Simulation summary

According to LDA, TaSF₂ (P4/mmm) ((001) biaxial strain, ε∥ = +2%, ε⊥ = 0) (remark: doubtful) has an E(ε) − E(0) of 14.45 meV/atom. At the PET-MAD-S 1.6 (machine-learned potential) level, CsCdI₂Br (Pmmm) (+2.4% axial strain along [010] at fixed cross-section) shows an E(ε) − E(0) of 3.066 meV/atom and a uniaxial stress (+ tensile, − compressive) of 1.004 GPa. At the optB88-vdW level, SiO₂ (P6₂22) ((101̄0) biaxial strain, ε∥ = +2.4%, ε⊥ = 0) shows an E(ε) − E(0) of 13.92 meV/atom and an average in-plane normal stress (+ tensile, − compressive) of 6.374 GPa. According to PET-OMAD-S (machine-learned potential), Li₂CdSiTe₄ (I4̄) (applied [100]–[001] shear of +2.25%) has an E(ε) − E(0) of 0.793 meV/atom and a τ of 0.347 GPa.